Computed values

| compound | space group | case | method | result |
|---|---|---|---|---|
| Sr₂CoMoO₆ | R3̄, no. 148 | double counting: following, kelvin: 600 | PBEsol+DMFT at 600 K | spectral weight on magnetic ions normalised to the total at the poorer edge of the DMFT energy gap, assigned 0 if there is no gap or a broad band sets it 7 % |
| PaAl₃ | R3̄m, no. 166 | - | r²SCAN | shear modulus of elasticity 62 GPa; E-modulus 155 GPa |
| KBBr4 | Pmn21 | - | PBE | calculated density 2.89 g/cm^3; decomposition energy (negative if stable) -8 meV per atom; cohesive energy E_c 3.05 eV atom⁻¹ |
| RbInSe2 | I4/mcm | - | r²SCAN+rVV10 | calculated density 4.99 g/cm^3; decomposition energy (negative if stable) -59 meV per atom; cohesive energy E_c 3.34 eV atom⁻¹ |
| RbFeF4 | I41/a | - | r²SCAN+U | maximum local magnetic moment 3.89 μB; magnetization 0.00 T; energy change from FM to the most stable non-FM ordering -2.3 meV per magnetic atom |
| Na2FeIO6 | P21/c | - | HSE06 | enthalpy of formation -1.12 eV atom⁻¹ |
| Mn₄Ni₂In | P4/mmm, no. 123 | - | r²SCAN | maximum local magnetic moment 3.73 μB; magnetization 0.00 T; magnitude of the spin polarization at the Fermi level 0.0 %; energy change from FM to the most stable non-FM ordering -19 meV per magnetic atom |
| Rb2TiF6 | P-3m1 | - | r²SCAN | incompressibility 30 GPa |